Compound & Case & Theory & Result \\
\hline
isolated neutral He–Ag diatomic system & lowest-energy electronic solution found & scalar-relativistic r²SCAN & energy of the next electron configuration found above the lowest (0.3 Å apart) 0.73 eV; energy of the next electron configuration found above the lowest (0.35 Å apart) 0.86 eV; energy of the next electron configuration found above the lowest (0.4 Å apart) 0.93 eV; energy of the next electron configuration found above the lowest (0.45 Å apart) 0.97 eV \\
isolated neutral Ru–Au diatomic system & lowest-energy electronic solution found & scalar-relativistic r²SCAN & energy of the next electron configuration found above the lowest (2 Å apart) 0.05 eV; energy of the next electron configuration found above the lowest (2.2 Å apart) 0.09 eV; energy of the next electron configuration found above the lowest (2.4 Å apart) 0.10 eV \\
an isolated pair of neutral In and Tl atoms & lowest electronic state found & scalar-relativistic r²SCAN & energy of the next electron configuration found above the lowest (0.4 Å apart) 0.03 eV; energy of the next electron configuration found above the lowest (0.6 Å apart) 0.32 eV; energy of the next electron configuration found above the lowest (1.2 Å apart) 0.85 eV; energy of the next electron configuration found above the lowest (1.3 Å apart) 0.41 eV; energy of the next electron configuration found above the lowest (1.8 Å apart) 0.94 eV; energy of the next electron configuration found above the lowest (2 Å apart) 0.88 eV \\
isolated neutral Cs–Pb diatomic system & lowest-energy electronic solution found & scalar-relativistic r²SCAN & energy of the next electron configuration found above the lowest (2.4 Å apart) 0.41 eV; energy of the next electron configuration found above the lowest (2.6 Å apart) 0.13 eV; energy of the next electron configuration found above the lowest (2.8 Å apart) 0.58 eV; energy of the next electron configuration found above the lowest (3 Å apart) 0.92 eV \\
isolated neutral Tc–Cd diatomic system & lowest-energy electronic solution found & scalar-relativistic r²SCAN & energy of the next electron configuration found above the lowest (0.4 Å apart) 0.08 eV; energy of the next electron configuration found above the lowest (0.45 Å apart) 0.53 eV; energy of the next electron configuration found above the lowest (0.5 Å apart) 0.43 eV; energy of the next electron configuration found above the lowest (0.6 Å apart) 0.59 eV; energy of the next electron configuration found above the lowest (0.7 Å apart) 0.13 eV; energy of the next electron configuration found above the lowest (0.8 Å apart) 0.13 eV \\
isolated neutral K–Sb diatomic system & lowest-energy electronic solution found & scalar-relativistic r²SCAN & energy of the next electron configuration found above the lowest (1 Å apart) 0.38 eV; energy of the next electron configuration found above the lowest (2 Å apart) 0.86 eV; energy of the next electron configuration found above the lowest (2.2 Å apart) 0.04 eV; energy of the next electron configuration found above the lowest (2.4 Å apart) 0.60 eV; energy of the next electron configuration found above the lowest (2.6 Å apart) 0.21 eV; energy of the next electron configuration found above the lowest (2.8 Å apart) 0.06 eV \\
isolated neutral Na–I diatomic system & lowest-energy electronic solution found & scalar-relativistic r²SCAN & energy of the next electron configuration found above the lowest (0.2 Å apart) 0.94 eV; energy of the next electron configuration found above the lowest (0.25 Å apart) 0.12 eV; energy of the next electron configuration found above the lowest (0.35 Å apart) 0.94 eV; energy of the next electron configuration found above the lowest (0.4 Å apart) 0.02 eV; energy of the next electron configuration found above the lowest (0.45 Å apart) 0.02 eV; energy of the next electron configuration found above the lowest (0.5 Å apart) 0.24 eV \\
isolated neutral Sc–Kr diatomic system & lowest-energy electronic solution found & scalar-relativistic r²SCAN & energy of the next electron configuration found above the lowest (1.1 Å apart) 0.01 eV; energy of the next electron configuration found above the lowest (1.2 Å apart) 0.09 eV; energy of the next electron configuration found above the lowest (1.3 Å apart) 0.68 eV; energy of the next electron configuration found above the lowest (1.4 Å apart) 0.51 eV; energy of the next electron configuration found above the lowest (1.5 Å apart) 0.31 eV; energy of the next electron configuration found above the lowest (1.6 Å apart) 0.25 eV \\
isolated neutral C–Br diatomic system & lowest-energy electronic solution found & scalar-relativistic r²SCAN & energy of the next electron configuration found above the lowest (0.6 Å apart) 0.98 eV; energy of the next electron configuration found above the lowest (0.7 Å apart) 0.95 eV; energy of the next electron configuration found above the lowest (0.8 Å apart) 0.61 eV \\
isolated neutral Be–Cl diatomic system & lowest-energy electronic solution found & scalar-relativistic r²SCAN & energy of the next electron configuration found above the lowest (0.07 Å apart) 0.01 eV; energy of the next electron configuration found above the lowest (0.1 Å apart) 0.43 eV; energy of the next electron configuration found above the lowest (0.125 Å apart) 0.44 eV; energy of the next electron configuration found above the lowest (0.25 Å apart) 0.65 eV; energy of the next electron configuration found above the lowest (0.3 Å apart) 0.08 eV; energy of the next electron configuration found above the lowest (0.35 Å apart) 0.34 eV \\
isolated neutral Ca–Sn diatomic system & lowest-energy electronic solution found & scalar-relativistic r²SCAN & energy of the next electron configuration found above the lowest (2 Å apart) 0.06 eV; energy of the next electron configuration found above the lowest (2.2 Å apart) 0.18 eV; energy of the next electron configuration found above the lowest (2.4 Å apart) 0.31 eV; energy of the next electron configuration found above the lowest (2.6 Å apart) 0.44 eV \\
isolated neutral P–Sr diatomic system & lowest-energy electronic solution found & scalar-relativistic r²SCAN & energy of the next electron configuration found above the lowest (1.2 Å apart) 0.54 eV; energy of the next electron configuration found above the lowest (2.2 Å apart) 0.43 eV; energy of the next electron configuration found above the lowest (2.4 Å apart) 0.14 eV \\